DFT results

Compound, Symmetry, System, Method, Result
Ti7Ge, C2/m, no spin, r2SCAN, ρ_calc 5.06 g cm⁻³; E_coh per atom 4.75 eV/atom; density of states at the Fermi energy 0.969 per eV per atom
LaCo₂As₃, I4/mmm, -, r2SCAN+rVV10, ρ_calc 6.88 g cm⁻³; formation energy with respect to competing phases 173 meV atom⁻¹; E_coh per atom 4.49 eV/atom; density of states at the Fermi energy 0.62 per eV per atom